compound & space group & case & theory & work function [eV] \\
\hline
Ba-Ga compound BaGa$_5$ & P6/mmm & (10$\bar{1}$0) surface, 7.9 Å thick & r²SCAN & 4.06 \\